Calculated properties

r2SCAN meta-GGA gives TiVCoAl [No. 216] a net magnetization of 0.64 T.
r2SCAN+rVV10 predicts that ScBr3 (scandium bromide) [No. 12] has a minimum scandium–bromine bond distance d_min of 2.64 angstrom.
HSE06 hybrid DFT gives SnAs4S7 [No. 11] a calculated smallest direct band-gap energy Eg,dir of 0.76 eV, a calculated band gap with SOC of 0.49 eV and a calculated spin-orbit-corrected direct band-gap energy of 0.75 eV.
r2SCAN meta-GGA gives RaFe2S4 [No. 87] a Fe 3d orbital occupancy per atom of 6.3, an occupied Fe 3d band center relative to the valence band maximum of -3.51 eV, a S 3p orbital occupancy per atom of 4.9 and an occupied S 3p band center relative to the valence band maximum of -2.63 eV.